DFT results

| Compound | Case | Method | Remark | Result |
|---|---|---|---|---|
| reaction Ir(cod)(Cp)* → Ir(cod)* + (Cp)* on Ir(211) precovered with 7.7 O per nm² | 1.82 nm² cell, cod: 1,5-cyclooctadiene | harmonic transition-state theory on RPBE//rev-vdW-DF2 | DFT didn't follow the whole path; may be too fast, as any rise to the separated fragments isn't counted | decadic logarithm of the forward rate coefficient in s⁻¹ at 200 °C 0.4; decadic logarithm of the forward rate coefficient in s⁻¹ at 300 °C 2.5; decadic logarithm of the forward rate coefficient in s⁻¹ at 400 °C 4.0 |
| the reaction MoF3* → MoF2* + F* on Mo/Si-terminated tetragonal MoSi2(110) | - | harmonic transition-state theory on rev-vdW-DF2 | this method missed its lab check on barriers | decadic logarithm of the forward rate coefficient in s⁻¹ at 200 °C 4.9; decadic logarithm of the forward rate coefficient in s⁻¹ at 300 °C 6.3; decadic logarithm of the forward rate coefficient in s⁻¹ at 400 °C 7.2; log10 k_b (s⁻¹ per site, unit coverages) at 300 °C 7.2 |